Simulation summary

PET-OMAD-S (machine-learned potential) run on Sn2Ge2Se3Te [P4/mmm] finished: bulk elastic modulus = 47 GPa
PET-OMat-S (machine-learned potential) run on HgZn3SeSTe2 [Cm] finished: bulk elastic modulus = 45 GPa
MACE-MPA-0 (machine-learned potential) run on Hf1 O6 Ta1 Zr1 [P3m1, #156] finished: bulk elastic modulus = 266 GPa
DFT (PBE) run on PtSi [Fm-3m] finished: bulk elastic modulus = 165 GPa
PET-OMAD-S (machine-learned potential) run on Ge1 O6 Si2 [C2, #5] finished: bulk elastic modulus = 34 GPa
SevenNet-0 (machine-learned potential) run on TaRuCo2 [P4/mmm] finished: bulk elastic modulus = 229 GPa
DFT (PBEsol) run on B2 NiAl [Pm-3m] finished: bulk elastic modulus = 174 GPa [expt.: bulk modulus = 166 GPa]
SevenNet-l3i5 (machine-learned potential) run on C1 Nb2 O1 [R-3m, #166] finished: bulk elastic modulus = 153 GPa